DFT results

| formula | space group | theory | volume [Å³ per atom] |
|---|---|---|---|
| PtHf4C4Sn | P3m1 | PET-OMat-S (machine-learned potential) | 17.7 |